Computed values

| crystal | symmetry | case | theory | result |
|---|---|---|---|---|
| Ti2S3Te | P3m1 | - | r²SCAN+D3(BJ) | density of states within about 0.2 eV of the Fermi level 0.327 states/eV per atom |
| GaIn₃P₃As | Cm, #8 | +2.4% isotropic strain within the (001) plane | LDA | volume 24.8 Å³/atom |
| PtYP₂ | I4̄m2, #119 | - | r²SCAN | phonon-limited resistivity at 300 K 29.8 μΩ cm |
| PtSn₃S₆Se₂ | P3m1, #156 | +2.4% [112̄0] uniaxial strain | r²SCAN+D3(BJ) | volume 23.1 Å³/atom |